optB88-vdW predicts that TiSnPtSe6 (#149) (external pressure of 3 GPa) has a theoretical E_gap of 0.0 eV.
rVV10 predicts that Ba3Bi2Se6 (#166) has a directionally averaged hole effective mass (harmonic mean) of 0.801 m₀, a Hill-averaged shear modulus GH of 20.86 GPa, an E_VRH of 53.26 GPa, a single-crystal elastic constant C11 of 70.70 GPa and a single-crystal elastic constant C12 of 22.29 GPa.
rVV10 predicts that CdFeSn (#129) has a B0 of 60 GPa.
WC gives Lu2AlSi2 (Immm) a D(E) averaged from about 0.2 eV below to about 0.2 eV above EF of 0.460 states/eV per atom.
r²SCAN gives La2Pd2Si (Immm) a unit cell dimension a of 4.528 Å, a b of 5.674 Å, a c-axis lattice parameter of 8.683 Å, a ρ of 7.723 g cm⁻³ and a mean nearest-neighbor separation of 2.803 Å.
r²SCAN predicts that Ba2VO4 (#139) has a ΔEf of -3.0 eV per atom.
GGA-PBEsol predicts that ordered Ga0.2Al0.8N (#44) has a transverse wave speed cT in a polycrystalline solid of 5.494 km/s and a ΘD (elastic) of 825.7 K.
GGA-PBEsol gives SrIrRhSe6 (#149) a single-crystal elastic constant C33 of 83.01 GPa, a single-crystal elastic constant C44 of 21.45 GPa, a Hill-averaged Poisson ratio of 0.371, a longitudinal sound velocity vl (polycrystalline) of 3.889 km/s, a transverse wave speed cT in a polycrystalline solid of 1.764 km/s and a ΘD (elastic) of 208.2 K.
MACE-MPA-0 (machine-learned potential) gives Nb4InZnC2 (#187) a B0 of 154 GPa.
BEEF-vdW predicts that CuIn2AsSe2 (#119) (-1.5% (001) biaxial strain) has a theoretical E_gap of 0.0 eV.
vdW-DF-cx gives CdZn4Se5 (R3m) a ΔEf of -0.6 eV per atom.
HSE gives Gd3RbK2S6 (#12) a mean atomic volume of 27 Å³/atom.